Simulation summary

When BiZr4SbAs2 [P-6m2] is calculated with r²SCAN, the unscreened free-carrier plasma energy ħω_p is 2.36 eV, the lowest principal unscreened plasma frequency is 1.99 eV, the lowest plasmon energy is 17.71 eV, the percentage of solar radiation absorbed by an opaque slab is 48 %, the luminous transmittance T_lum for a 10 nm thin film is 26 % and the width of the energy range where the principal components of Re ε differ in sign is 0.00 eV.
When Ir3U3Sb4 [I-43d] is calculated with HSE06, the calculated energy band gap is 0.00 eV.